Simulation summary

Crystal	Space group	System	Theory	Remark	E_surf [J m⁻²]
Al2Ga3InN6	P31m, No. 157	(10-10) facet, slab thickness = 4.8 Å	PET-MAD-S 1.6 (machine-learned potential)	-	2.17
RhTaP	Pnma, No. 62	(001) facet, slab thickness = 10.7 Å	vdW-DF2	doubtful: it includes the strain energy of another functional's geometry	1.36